ωB97X-D3(BJ) run on gaseous ZnMe(OMe), name: methoxo(methyl)zinc finished: E_ZPE = 2.098 eV
ωB97X-D3(BJ) run on gaseous Cu(N2), name: (dinitrogen)copper finished: E_ZPE = 0.160 eV
ωB97X-D3(BJ) run on gaseous TaCl4(OMe)⁺, doublet, cation of: tetrachloro(methoxo)tantalum finished: E_ZPE = 1.296 eV
ωB97X-D3(BJ) run on gaseous IrF4⁻, triplet, anion of: iridium tetrafluoride finished: E_ZPE = 0.198 eV, lowest harmonic wavenumber ν̃_min = 169 cm-1, highest harmonic frequency ω_max = 625 cm-1
ωB97X-D3(BJ) run on gaseous HNO3, name: nitric acid finished: E_ZPE = 0.739 eV, lowest harmonic wavenumber ν̃_min = 500 cm-1, highest harmonic frequency ω_max = 3768 cm-1
ωB97X-D3(BJ) run on gaseous TeO2Br, name: bromodioxotellurium finished: E_ZPE = 0.146 eV
ωB97X-D3(BJ) run on gaseous Rh(EtCp)(C2H4)2⁻, doublet, anion of: (ethylcyclopentadienyl)bis(ethylene)rhodium (remark: the ion is at best metastable) finished: E_ZPE = 6.668 eV
ωB97X-D3(BJ) run on gaseous NbO(NH2)3, name: triamidooxoniobium (remark: a structure keeps a stray imaginary mode) finished: E_ZPE = 2.124 eV
ωB97X-D3(BJ) run on gaseous W(CO)2(N2), name: dicarbonyl(dinitrogen)tungsten finished: E_ZPE = 0.685 eV, lowest harmonic wavenumber ν̃_min = 88 cm-1, highest harmonic frequency ω_max = 2279 cm-1
ωB97X-D3(BJ) run on gaseous MoF3, name: molybdenum trifluoride finished: E_ZPE = 0.158 eV
ωB97X-D3(BJ) run on gaseous GaMe2(CF3)⁻, doublet, anion of: dimethyl(trifluoromethyl)gallium finished: E_ZPE = 2.266 eV
ωB97X-D3(BJ) run on gaseous HfMe(OMe)⁺, doublet, cation of: methoxo(methyl)hafnium finished: E_ZPE = 2.069 eV
ωB97X-D3(BJ) run on gaseous RuH(CO)3⁻, singlet, anion of: tricarbonylhydridoruthenium finished: E_ZPE = 0.840 eV, lowest harmonic wavenumber ν̃_min = 66 cm-1, highest harmonic frequency ω_max = 2060 cm-1
ωB97X-D3(BJ) run on gaseous CH2I2⁻, doublet, in loosely held pieces, anion of: diiodomethane finished: E_ZPE = 0.611 eV, lowest harmonic wavenumber ν̃_min = 22 cm-1, highest harmonic frequency ω_max = 3311 cm-1
ωB97X-D3(BJ) run on gaseous BMe2I⁻, doublet, anion of: iododimethylborane (remark: the ion is at best metastable) finished: E_ZPE = 2.074 eV
ωB97X-D3(BJ) run on gaseous Fe(C2H4)(CO)4⁺, doublet, cation of: tetracarbonyl(ethylene)iron finished: E_ZPE = 2.409 eV
ωB97X-D3(BJ) run on gaseous WH2, name: tungsten dihydride finished: E_ZPE = 0.282 eV
ωB97X-D3(BJ) run on gaseous TaCl4(dmp)⁺, doublet, cation of: tetrachloro(3-dimethylaminopropyl)tantalum (remark: the ion is at best metastable) finished: E_ZPE = 4.779 eV
ωB97X-D3(BJ) run on gaseous GaMe2Br⁻, doublet, anion of: bromodimethylgallium finished: E_ZPE = 1.937 eV
ωB97X-D3(BJ) run on gaseous RhCp(chd)⁺, doublet, cation of: (1,3-cyclohexadiene)(cyclopentadienyl)rhodium finished: E_ZPE = 5.768 eV
ωB97X-D3(BJ) run on gaseous WO2I2, name: diiododioxotungsten finished: E_ZPE = 0.221 eV, lowest harmonic wavenumber ν̃_min = 60 cm-1, highest harmonic frequency ω_max = 1086 cm-1
ωB97X-D3(BJ) run on gaseous BHBr⁺, singlet, cation of: bromohydridoboron finished: E_ZPE = 0.325 eV
ωB97X-D3(BJ) run on gaseous CoH(CO)2⁺, doublet, cation of: dicarbonylhydridocobalt finished: E_ZPE = 0.625 eV, lowest harmonic wavenumber ν̃_min = 89 cm-1, highest harmonic frequency ω_max = 2337 cm-1
ωB97X-D3(BJ) run on gaseous CuBr⁺, doublet, cation of: copper monobromide finished: E_ZPE = 0.014 eV, ωe = 232 cm-1